Calculations on InSiO3 (#162) with r2SCAN meta-GGA yield an enthalpy of formation of -2.37 eV atom⁻¹.
Calculations on a pair made of substitutional W on the Hf site and substitutional Sn on the Hf site in monoclinic hafnia (#14) with r2SCAN meta-GGA yield an E_bind (positive if bound) for Sn_Hf^0 + W_Hf^2+ ⇌ (Sn_Hf-W_Hf)^2+ of 0.22 eV, an E_bind (positive if bound) for Sn_Hf^0 + W_Hf^+ ⇌ (Sn_Hf-W_Hf)^+ of 0.11 eV, an E_bind (positive if bound) for Sn_Hf^0 + W_Hf^0 ⇌ (Sn_Hf-W_Hf)^0 of 0.06 eV, an E_bind (positive if bound) for Sn_Hf^2- + W_Hf^0 ⇌ (Sn_Hf-W_Hf)^2- of 0.16 eV and an E_bind (positive if bound) for Sn_Hf^2- + W_Hf^- ⇌ (Sn_Hf-W_Hf)^3- of -0.31 eV.
With r2SCAN meta-GGA, we obtain for a Sn2CuPt(10-11) slab (#164) (top layer Pt, then Sn) a work function φ of 4.69 eV.
With r2SCAN+U, we obtain for a WZnF6(01-12) slab (#148) (top layer a half-occupied layer of F, then 2 F and ZnW) a F surface-atom displacement along the outward normal, referenced to the slab center of 0.04 Å.